According to PBEsol, the (100) surface of tetragonal ThCo₂Si₂ [I4/mmm] (8.0 Å film) has a density of electronic states g(E) within roughly 0.2 eV on either side of the Fermi level of 0.572 states/eV per atom and a max. atomic spin moment ms of 0.000 Bohr magnetons.
According to vdW-DF-cx, the (001) surface of nickel (Ni) (5.3 Å film) has a density of electronic states g(E) within roughly 0.2 eV on either side of the Fermi level of 1.711 states/eV per atom, a spin polarisation of the electronic states near the Fermi level of -78.02 % and a max. atomic spin moment ms of 0.734 Bohr magnetons.
At the r²SCAN level, Pd2Au3Ag [C2/m] shows a density of electronic states g(E) within roughly 0.2 eV on either side of the Fermi level of 0.314 states/eV per atom.
According to RPBE, monoclinic Ni₃Al₄ [C2/m] has a density of electronic states g(E) within roughly 0.2 eV on either side of the Fermi level of 0.510 states/eV per atom.
At the PBEsol level, the (001) surface of orthorhombic chromium monoboride (11.6 Å film) shows a density of electronic states g(E) within roughly 0.2 eV on either side of the Fermi level of 0.727 states/eV per atom and a spin polarisation of the electronic states near the Fermi level of 7.47 %.
At the LDA level, the (001) surface of rock-salt YAs [Fm-3m] (17.5 Å film) shows a density of electronic states g(E) within roughly 0.2 eV on either side of the Fermi level of 0.114 states/eV per atom.
At the PBE level, the (100) surface of tetragonal RhCuAl₄ [I422] (8.9 Å film) (remark: doubtful) shows a density of electronic states g(E) within roughly 0.2 eV on either side of the Fermi level of 0.398 states/eV per atom.
According to PBE, a film with its surfaces parallel to the (0001) planes of Cu₃Sn (about 8 Å thick, with Ga for the outermost Sn) has a density of electronic states g(E) within roughly 0.2 eV on either side of the Fermi level of 0.451 states/eV per atom.
At the r²SCAN level, the (010) surface of orthorhombic gallium (Ga) [Cmce] (11.7 Å film) (remark: doubtful) shows a density of electronic states g(E) within roughly 0.2 eV on either side of the Fermi level of 0.560 states/eV per atom.
At the r²SCAN+rVV10 level, the (001) surface of monoclinic Ni₂Cu₃ [C2/m] (8.0 Å film) (remark: doubtful) shows a density of electronic states g(E) within roughly 0.2 eV on either side of the Fermi level of 0.952 states/eV per atom.
At the PBE level, the (110) surface of tetragonal ZrWTe₈ [P422] (13.7 Å film) shows a density of electronic states g(E) within roughly 0.2 eV on either side of the Fermi level of 0.360 states/eV per atom.
According to PBEsol, the (010) surface of orthorhombic PtPd₂Ni₃Si₃ [Amm2] (5.2 Å film) has a density of electronic states g(E) within roughly 0.2 eV on either side of the Fermi level of 0.352 states/eV per atom.